GGA-PBE predicts that Mo1 N6 Nb2 Ta2 W1 in P-6, No. 174 has a calculated band gap of 0.0 eV. GGA-PBE predicts that Fe1 Mn1 Pd2 in Pmmm, No. 47 has a density of states within about 0.4 eV of the Fermi level of 0.642 states/eV per atom and a largest spin moment on one atom of 4.071 μB. GGA-PBE predicts that Sc2PN in P4/mmm has a density of states within about 0.2 eV of the Fermi level of 0.079 states/eV per atom, a shear modulus (Hill average) of 90.93 GPa, a Young's modulus (Hill average) of 219.2 GPa, an elastic constant C11 of 240.8 GPa, an elastic constant C12 of 73.10 GPa and an elastic constant C13 of 56.22 GPa. GGA-PBE predicts that Ti3AlC in Pm-3m has a density of states within about 0.2 eV of the Fermi level of 0.601 states/eV per atom. WC gives infinite-layer CaFeO2 in P4/mmm, No. 123 a longitudinal speed of sound in a polycrystal of 7.109 km/s, a transverse speed of sound in a polycrystal of 4.228 km/s and an elastic Debye temperature of 617.3 K. GGA-PBE gives F6 Ta1 Zr1 in Fm-3m, No. 225 (same cell size and shape as ZrVF6) (remark: doubtful) a mean distance to the nearest neighbour of 2.031 Å. revPBE gives Ge1 Si7 in P-4m2, No. 115 (under biaxial strain of -1% in the (001) plane) a calculated smallest direct gap of 0.784 eV. GGA-PBEsol gives Ga1 In1 O3 in R-3c, No. 167 a formation energy of -1.7 eV/atom.